yttrium zirconium oxide YZrO3 [No. 5], (0 1 1)-oriented surface | r2SCAN (remark: may be polar) | specific surface energy 0.98 J/m2
SiCO4 [No. 82], (1 0 0)-oriented surface | r2SCAN+rVV10 | specific surface energy 1.19 J/m2